DFT results

[DFT (PBEsol)] palladium, (001)-oriented film, ~10 Å thick, outermost Pd replaced by Co: WF = 4.54 eV
[DFT (PBE)] thortveitite-type scandium pyrogermanate: mean Ge–neighbor distance (4 nearest neighbors) = 1.770 angstrom
[DFT (PBE)] indium phosphide, (110)-oriented film, ~12 Å thick, outermost P replaced by Sb: computed band gap = 0.42 eV
[DFT (PBEsol)] Si5C3Ge2 in I-4m2, In atom occupying a Si lattice site (site 3 of 3), In doping level: 10%: DOS within ~0.4 eV of EF = 0.178 states/eV per atom
[DFT-LDA] NiFe2Mn in P4/mmm (remark: doubtful): bulk modulus = 261 GPa
[DFT-LDA] Cs2Ag2I3Cl3 in Fmm2 (remark: doubtful: the gap is so narrow that the bands may be inverted): conduction-band effective mass = 0.25 m_0
[PBE+D3(BJ)] orthorhombic tantalum nickel selenide, two-dimensional crystal, 2L: DOS within ~0.2 eV of EF = 0.207 states/eV per atom
[HSE06@PBE] BiLiCl4 in C2/m, two-dimensional crystal, 2L: IP = 8.11 eV
[DFT (PBE)] yttrium niobate in P21, (100) surface plane, film 15.3 angstroms in thickness (remark: doubtful: it includes the strain energy of another functional's geometry): E_surf = 0.92 J/m2
[DFT (PBEsol)] ordered Mg0.5Cd0.25Zn0.25O in Pm, Bi atom occupying a Mg lattice site (site 2 of 2), Bi doping level: 25%: computed max. energy gap near EF = 1.149 eV, computed highest occupied to lowest unoccupied eigenvalue gap = 0.000 eV
[SCAN] Hf4Tl3 in P6/mmm: DOS within ~0.4 eV of EF = 0.334 states/eV per atom
[PBE0@PBE] ordered In0.5Al0.5N in I-42d, (110) surface plane, film 6.7 angstroms in thickness: IP = 6.42 eV